{"compound": "MnSrSb2", "space_group": "P4/nmm", "method": "GGA-PBEsol", "calculated electronic band gap [eV]": 0.0}
{"compound": "AuK4I2Cl", "space_group": "P2/m", "method": "DD-PBE0", "calculated electronic band gap [eV]": 4.9}
{"compound": "MnN2S2", "space_group": "P-3m1", "method": "evGW@r²SCAN", "calculated electronic band gap [eV]": 1.7}
{"compound": "Na2SrS2", "space_group": "P-3m1", "method": "GGA-PBEsol", "calculated electronic band gap [eV]": 2.9}
{"compound": "Ir3Ru3V2", "space_group": "R-3m", "method": "PBEsol+SOC", "calculated electronic band gap [eV]": 0.0}
{"compound": "VTa3C2P2", "space_group": "P-3m1", "method": "MS-PBEl", "calculated electronic band gap [eV]": 0.0}
{"compound": "SrSiF6 (strontium hexafluorosilicate)", "space_group": "R-3", "method": "HSE06 hybrid DFT", "calculated electronic band gap [eV]": 9.5}
{"compound": "Lu2InSi2", "space_group": "Immm", "method": "GGA-PBEsol", "calculated electronic band gap [eV]": 0.0}